Simulation summary

Within SevenNet-0 (machine-learned potential), AgInO (#123) (remark: doubtful: it relaxed to a cell whose proportions differ from the given one's by over 8%) is found to have a formation energy of -0.3 eV/atom.
Within PBEsol, Mn3Ni3Ge2 (R-3m) is found to have a formation energy of -0.1 eV/atom.
Ge2Ga2Se5 (#164) was studied in PET-OMat-S (machine-learned potential) (remark: doubtful: it includes the strain energy of another functional's geometry), where its formation energy equals -0.3 eV/atom.
CoW2C2 (#127) was studied in PBE, where its formation energy equals 0.5 eV/atom.
Within MACE-MPA-0 (machine-learned potential), IrMn3N (#115) (remark: doubtful) is found to have a formation energy of -0.3 eV/atom.
GaSb3Se2Te4 (Pm) was studied in PBE+D3(BJ), where its formation energy equals -0.2 eV/atom.
Within PBEsol, Al7PAs6 (#146) is found to have a formation energy of -0.5 eV/atom.
Within MACE-MPA-0 (machine-learned potential), NiAu2PtSi4 (#6) is found to have a formation energy of -0.2 eV/atom.